1. InSbSe2Te, sheet, on the lattice of BiSbSe2Te: HSE06 hybrid DFT (remark: doubtful) ionization potential 6.1 eV
2. Hg2Cd4SeS5 (space group P3m1): HSEsol calculated minimum direct band gap 1.072 eV
3. AlTi4GeC2 (space group P-6m2), +1.2% biaxial strain in the (0001) plane: DFT (PBE) unit-cell edge length a 3.115 angstrom, cell parameter along the c axis 13.29 angstrom, ρ_calc 4.686 g/cm³, average nearest-neighbour interatomic distance 2.303 angstrom, shortest Ge–X distance (X in the first shell) 2.769 angstrom, first-shell Ge bond distance (max.) 3.115 angstrom
4. 2H-AuAlO2 (space group P63/mmc): PBE+D3(BJ)+U cell volume per atom 11 Å3/atom
5. SrPCl (space group I4mm): DFT (PBE) (remark: doubtful: it includes the strain energy of another functional's geometry) formation energy per atom -0.9 eV per atom
6. CuSiO3 (space group Pmn21), at 2 GPa: r2SCAN meta-GGA N(E) within ~0.2 eV of EF 0.295 states/eV per atom
7. H2MnO2 (space group C2/m): rVV10 unit-cell edge length a 5.781 angstrom, length of lattice vector b 3.352 angstrom, cell parameter along the c axis 4.646 angstrom, ρ_calc 3.282 g/cm³, average nearest-neighbour interatomic distance 1.223 angstrom, lattice parameter β (conventional cell) 90.21 deg [lab value: H2MnO2 (P-3m1): density 3.258 g/cm³]
8. KMgSb (space group P4/nmm), -4.5% biaxial strain in the (001) plane, other dimensions held: rSCAN calculated E_gap 1.8 eV
9. Pt6MoNb (space group P-6m2), on the lattice of NbMoCo6: r2SCAN meta-GGA N(E) within ~0.2 eV of EF 0.648 states/eV per atom
10. PtRhMo2 (space group Pmm2): RPBE N(E) within ~0.2 eV of EF 0.863 states/eV per atom
11. InTlAs2 (space group P4/mmm): DFT (PBEsol) cell volume per atom 24 Å3/atom
12. hexagonal-diamond germanium (space group P63/mmc), +3.6% biaxial strain in the (10-10) plane: r2SCAN meta-GGA lowest optical phonon frequency at Γ (imaginary shown as negative) 62.29 cm-1